Simulation summary

LiCuAl₂Se₄ (I4̄2m, no. 121) by PET-MAD-S 1.6 (machine-learned potential) → enthalpy of formation -0.99 eV per atom